Calculations on H at the coincidence boundary between Ru (0001) and WC-prototype TaN (0001) terminated by Ta (Γ = 1/1.01 atoms/nm², 16:13 interface supercell, twisted by 13.9°, TaN lattice strained 2.2% and 2.2%) with r²SCAN (remark: not checked against measurements; an idealized interface, with no sites tried inside the TaN; the host has moments that may be an artifact; the conductor would break within itself first) yield a free-surface segregation energy from an interstitial site in bulk Ru (negative if bound), solute on the TaN fracture surface of -1.79 eV. With r²SCAN, we obtain for N at the (21-31) twin boundary in hcp Ru (one solute atom per 0.93 nm²) (remark: not checked against measurements; the host has moments that may be an artifact) a surface segregation energy from an interstitial site in bulk Ru, solute at its most stable site on either fracture surface (negative if bound) of -2.89 eV.